Computed values

With DFT-HSE06, we obtain for thortveitite-type indium disilicate (remark: or more) a least vertical distance from the electrons' band to the next, near its edge, in HSE06 of 3 eV.